optPBE-vdW predicts that Co2Ge3O8 (C2/m) has a largest local magnetic moment (spin contribution) of 2.577 μB.

HISS predicts that Pd$_{2}$AuZn (P4/mmm) has a density of electronic states g(E) within roughly 0.4 eV on either side of the Fermi level of 0.183 states/eV per atom.

LC-ωPBE predicts that Pb$_{2}$Zr$_{3}$O$_{8}$ (C2/m) has a Debye characteristic temperature from elastic data of 285.3 K.

r2SCAN+D3(BJ)-ATM predicts that Ta substituting for Y in Y2Pd4InGe3 (C222) (1 in 6) has a density of electronic states g(E) within roughly 0.4 eV on either side of the Fermi level of 0.502 states/eV per atom.